Q: What does r2SCAN give for the (001) surface plane of DyNiGe2 [Cmcm, orthorhombic] (no spin)?
A: The E_surf is 1.07 J/m².

Task: estimate the r2SCAN result for the (01-15) surface plane of Y2Cu7 [R-3m, rhombohedral].
Answer: E_surf 1.44 J/m²